β-Si₃N₄, C-for-Si substitution adjacent to a N vacancy, charge -2, spin 1/2, on the N site with 3 Si at a mean 1.74 Å, about C1 symmetry, nucleus: N with 1 C at 1.47 Å and 2 Si at 1.74 to 1.76 Å, 1.47 Å from the atom with the most spin
functional: r2SCAN on HSE06 geometries
quadrupole coupling eQVzz/h of ¹⁴N: -3.15 MHz
net spin on the atom (in its Voronoi cell): 0.054 electrons